Q: What does r2SCAN meta-GGA give for Sr4Mg4GaSiSn2 (space group Pm)?
A: The average distance between Si and its 4 nearest neighbours is 2.842 Å and the average distance between Ga and its 4 nearest neighbours is 2.882 Å.

Q: What does DFT (PBEsol) give for Ag14GaSn (space group Amm2)?
A: The average DOS within approximately ±0.4 eV of the Fermi level is 0.282 states/eV per atom.

Task: estimate the r2SCAN meta-GGA result for the Hf_Zr defect (site 1 of 2) in ordered Zr2CTe0.5Se0.5 (space group P-6m2) (substitution level 1/16).
Answer: a-axis lattice constant 3.518 Å, cell parameter along the c axis 12.93 Å, average distance from the impurity site to the 3 nearest atoms 2.311 Å and volumetric strain based on volume per atom -0.243 %

Q: What does rev-vdW-DF2 give for ordered Mo0.5W0.5SSe (space group P2/m)?
A: The volume is 19 Å³/atom.

Task: estimate the HISS result for the (1 0 0) facet of strontium palladium phosphide (Sr2Pd4P3) (space group I-4m2) (4.2 Å thick film).
Answer: average DOS within approximately ±0.2 eV of the Fermi level 0.314 states/eV per atom

Task: estimate the HSE06 hybrid DFT result for the (0 0 1) intermetallic Pt2Cu surface (space group Cmcm) (3.9 Å thick film).
Answer: average DOS within approximately ±0.2 eV of the Fermi level 0.551 states/eV per atom

Task: estimate the DFT-LDA result for the (11-20) intermetallic Ni3Cu2Ga surface (space group P-3m1) (7.9 Å thick film).
Answer: average DOS within approximately ±0.2 eV of the Fermi level 0.505 states/eV per atom

Q: What does HSE06 hybrid DFT give for the (0 0 1) facet of calcium vanadium nitride (Ca3VN3) (space group Cmcm) (5.0 Å thick film)?
A: The surface energy is 0.8 J/m².

Task: estimate the SOGGA11 result for vanadium incorporated on the W sublattice (7-fold site) in molybdenum tungsten oxide (MoW2O8) (space group Amm2) (substitution level 1/6).
Answer: average DOS within approximately ±0.4 eV of the Fermi level 0.244 states/eV per atom

Q: What does r2SCAN meta-GGA give for a neutral S-on-Br antisite in ScBi2S4Br (space group C2/m) (48-atom cell) (remark: doubtful)?
A: The calculated widest DOS gap near the Fermi level EF is 1.342 eV.

Task: estimate the DFT (PBEsol) result for the (1 0 0) facet of silver copper fluoride (AgCuF3) (space group Pnma) (8.3 Å thick film).
Answer: maximum site-projected spin moment 0.674 μ_B

Q: What does HSE06 hybrid DFT give for the (11-20) surface of RhAl3 (space group P63/mmc) (8.5 Å film)?
A: The WF is 4.6 eV.

Q: What does DFT (PBEsol) give for the neutral Vac_Ru defect in intermetallic RuRh5Pd2 (space group I4/mmm) (32 atoms per supercell)?
A: The average DOS within approximately ±0.4 eV of the Fermi level is 1.330 states/eV per atom.

Task: estimate the r²SCAN+rVV10 result for the neutral Vac_Co defect in barium cobalt silver nitride (Ba2CoAgN) (space group P4/mmm) (30 atoms per supercell) (remark: doubtful).
Answer: average DOS within approximately ±0.4 eV of the Fermi level 0.408 states/eV per atom, spin polarization P close to the Fermi level -2.72 %, net spin magnetic moment per cell 1.917 μ_B and maximum site-projected spin moment 1.365 μ_B

Q: What does r2SCAN meta-GGA give for lithium ruthenium oxide (LiRuO3) (space group C2/m)?
A: The formation enthalpy is -1.4 eV per atom.

Task: estimate the r²SCAN+D3(BJ)-ATM result for Ta substituting for Hf in a sheet of HfTiS4 (1 in 6) (remark: doubtful).
Answer: WF 5.5 eV

Task: estimate the PBEsol+D3(BJ) result for AgCuS6 (space group C2/m).
Answer: average DOS within approximately ±0.2 eV of the Fermi level 0.343 states/eV per atom

Q: What does revPBE0 give for the Cd_Hg defect (site 4 of 4) in Zn2Hg4Se3Te3 (space group Pm) (substitution level 1/8)?
A: The calculated widest DOS gap near the Fermi level EF is 0.866 eV and the calculated gap between the highest occupied and lowest unoccupied levels is 0.866 eV.

Task: estimate the r2SCAN meta-GGA result for vanadium nickel phosphide (V6NiP) (space group P3).
Answer: formation enthalpy -0.4 eV per atom

Task: estimate the HISS+SOC result for TlGeF2Br (space group P21/m).
Answer: calculated lowest direct band-gap energy E_dir 3.857 eV

Q: What does DFT (PBEsol) give for a film, in (101) orientation, of intermetallic LaYAu4 (roughly 10 Å in thickness, outermost Au sites occupied by Ag)?
A: The nearest-neighbor distance averaged over all atoms is 2.945 Å, the vertical distance between the top and bottom atoms is 8.901 Å and the nearest-neighbour distance from a substitution site to the rest of the slab is 2.880 Å.

Task: estimate the HSE12s result for intermetallic SrPdIn4 (space group Cmcm).
Answer: volume 25 Å³/atom

Q: What does GFN1-xTB (tight binding) give for Ga2AlP3 (space group I-4m2)?
A: The volume is 22 Å³/atom.

Q: What does HISS give for InCaClBr2 (space group Cmcm)?
A: The calculated lowest direct band-gap energy E_dir is 4.563 eV and the orientationally averaged effective hole mass (harmonic average) is 1.377 mₑ.

Q: What does PBEsol+DMFT give for S substituting for Br (next to 2 Mg and 1 Ni) in Mg2NiBr6 (space group C2/m) (1 in 18)?
A: The highest long-lived on-site d-electron moment in the paramagnetic (PM) phase is 1.874 μ_B and the largest instantaneous d-electron local moment is 1.909 μ_B.

Q: What does BEEF-vdW give for the neutral Vac_Pt defect (next to 4 Ni and 8 Pt) in intermetallic Pt6PdNi (space group P4/mmm) (32-atom supercell, referenced to the pure elements) (remark: doubtful: it includes the strain energy of another functional's geometry)?
A: The energy of formation is 0.6 eV.

Q: What does r2SCAN meta-GGA give for the Lu_Y defect in CoY2S2Te2O14 (space group P-1) (substitution level 1/4)?
A: The net spin magnetic moment per cell is 6 μ_B and the maximum site-projected spin moment is 2.641 μ_B.

Task: estimate the DFT (PBEsol) result for Os substituting for Fe in Hf4FePt (space group P4/mcc) (1 in 4).
Answer: ΔE_sub -0.3 eV

Q: What does DFT (PBEsol) give for vanadium incorporated on the Mo sublattice in molybdenum telluride (Mo3Te4) (space group R-3) (substitution level 1/12)?
A: The ΔE_sub is 0.0 eV.

Q: What does DFT (PBEsol) give for Ra2GeO4 (space group I4/mmm)?
A: The volume is 16 Å³/atom.

Q: What does r²SCAN+SOC give for a neutral Pd-on-Y antisite (8-fold site) in Y3Ir2Pd (space group Cmmm) (24-atom cell)?
A: The average DOS within approximately ±0.4 eV of the Fermi level is 0.443 states/eV per atom.

Task: estimate the vdW-DF-cx result for ordered Ta3.5Nb0.5N3 (space group C2/m) (remark: doubtful: it includes the strain energy of another functional's geometry).
Answer: formation enthalpy -1.3 eV per atom